Computed values

BEEF-vdW gives the (0001) Mg6RhAg2 surface [P-3m1, no. 164] (8.7 Å thick) (remark: doubtful: it includes the strain energy of another functional's geometry) a surface energy σ of 0.92 J m⁻².

PBEsol predicts that the (11-20) ZrAuCu surface [P-6m2, no. 187] (6.7 Å thick) has a surface energy σ of 2.07 J m⁻².

HISS gives the (110) BaAg2SiSe2Te2 surface [Fmm2, no. 42] (7.3 Å thick) (remark: doubtful: it includes the strain energy of another functional's geometry) a surface energy σ of 0.22 J m⁻².

HSE06 gives the (001) BaPdSn surface [P213, no. 198] (3.5 Å thick) (remark: doubtful: it includes the strain energy of another functional's geometry) a surface energy σ of 0.72 J m⁻².

PBEsol gives the (001) TiVGe surface [Pnma, no. 62] (12.0 Å thick) a surface energy σ of 2.58 J m⁻².

PET-OMat-S (machine-learned potential) gives the (100) Rh2Sb surface [Pnma, no. 62] (11.4 Å thick) a surface energy σ of 1.07 J m⁻².

HISS predicts that the (110) Hf3Se surface [Cmcm, no. 63] (10.1 Å thick) (remark: doubtful: it includes the strain energy of another functional's geometry) has a surface energy σ of 1.81 J m⁻².

HSE06 gives the (010) GaAl2AsSb2 surface [Cm, no. 8] (6.4 Å thick) a surface energy σ of 0.66 J m⁻².

HSE06 gives the (11-20) surface of In4P3As [R3m] (6.3 Å film) a surface energy σ of 0.68 J m⁻².

HSE06 gives the (11-20) TiCoSi4 surface [R-3m, no. 166] (3.6 Å thick) (remark: doubtful: it includes the strain energy of another functional's geometry) a surface energy σ of 1.71 J m⁻².

Stillinger-Weber (force field) gives the (11-20) Cd3HgS2Se2 surface [R3m, no. 160] (10.5 Å thick) a surface energy σ of 0.77 J m⁻².

PBEsol predicts that the (11-20) surface of ZrTiAs2 [R3m] (7.3 Å film) has a surface energy σ of 1.59 J m⁻².

PBEsol gives the (100) surface of Sr6MgAg [I4/mmm] (5.7 Å film) a surface energy σ of 0.42 J m⁻².

SevenNet-0 (machine-learned potential) predicts that the (100) AlNbO4 surface [I41md, no. 109] (9.7 Å thick) has a surface energy σ of 0.84 J m⁻².

HSE06 gives the (110) La2ScAg surface [P4mm, no. 99] (20.1 Å thick) (remark: doubtful: it includes the strain energy of another functional's geometry) a surface energy σ of 0.75 J m⁻².

PBEsol gives the (100) Cd5S2Se3 surface [C2, no. 5] (14.2 Å thick) a surface energy σ of 0.69 J m⁻².